Computed values

1. MnCo$_2$ZnF$_8$ (space group #6): PBE+U (remark: doubtful: it includes the strain energy of another functional's geometry) E$_{mix}$ (ref. Co$_3$ZnF$_8$ and Mn$_3$ZnF$_8$, both P2/m) 172.8 meV/atom